First-principles data

With PET-OMat-S (machine-learned potential), we obtain for CoRu₅W₂ (I4/mmm) a volume of 14.0 Å³/atom. Calculations on CoIrMnSn (Pmmm) with r²SCAN (remark: doubtful: it relaxed to a cell whose proportions differ from the given one's by over 8%) yield a net moment of 1.28 μB/atom.